| Crystal | Space group | Case | Functional | Remark | Compression modulus [GPa] |
|---|---|---|---|---|---|
| Mg2SiTe4 | No. 121 | - | SevenNet-l3i5+D3(BJ) (machine-learned potential) | - | 27 |
| W-Pd compound WPd3 | No. 123 | - | MACE-MPA-0 (machine-learned potential) | - | 203 |
| MnFe5CoGe | P2/m | P2/m order with 32% unlike pairs | DFT (PBEsol) | - | 200 |
| barium gold nitride Ba2AuN | No. 166 | - | DFT (PBEsol) | - | 43 |
| NiCdC6N6 | No. 225 | - | DFT (PBEsol) | - | 49 |
| CuPt-ordered In2PAs | No. 160 | - | PET-MAD-S 1.6 (machine-learned potential) | - | 60 |
| ThNF | No. 166 | - | DFT (r2SCAN) | - | 147 |
| RbRhS2 | R-3m | - | DFT (PBEsol) | - | 72 |
| Cs4RbAuO2S | No. 123 | - | DFT (r2SCAN) | - | 23 |
| Sr-Cd-Al compound SrCd3Al2 | No. 191 | on the lattice of SrAg3Al2 | hybrid DFT (HSE06) | - | 82 |
| CaLaAgSSe2 | No. 63 | - | DFT (PBEsol) | - | 53 |
| Fe2Ir4Au3 | C2/m | - | PET-OMat-S (machine-learned potential) | - | 80 |
| PtSbSe | No. 31 | - | DFT (PBEsol) | - | 114 |
| Hg7S3Te4 | No. 160 | - | Stillinger-Weber (force field) | - | 50 |
| Ca-Ir-Zn-Ga compound Ca2Ir4ZnGa3 | No. 115 | - | DFT (r2SCAN) | - | 131 |
| Ta-Pt compound Ta7Pt6 | No. 166 | - | EAM (force field) | - | 179 |
| strontium tantalum oxide Sr2TaO4 | No. 139 | - | MACE-MPA-0 (machine-learned potential) | - | 127 |
| lutetium iron silicide LuFeSi | No. 129 | - | DFT (PBEsol) | - | 118 |
| Mg-Ti-Cu compound MgTi3Cu4 | No. 166 | - | DFT (PBEsol) | - | 126 |
| Ti-Ta-Co compound TiTaCo6 | No. 225 | - | DFT (PBEsol) | - | 257 |
| Hf5W2 | R-3m | - | DFT (PBEsol) | doubtful: the cells may differ in a second way, such as a distortion that only some of them made, so their differences needn't come from the stated change | 140 |
| Ti-In compound Ti2In3 | No. 83 | - | DFT (PBEsol) | - | 99 |
| Y2Pb | P4/nmm | - | DFT (r2SCAN) | - | 57 |
| indium aluminum oxide InAlO3 | No. 161 | on the lattice of BiAlO3 | MACE-MPA-0 (machine-learned potential) | - | 106 |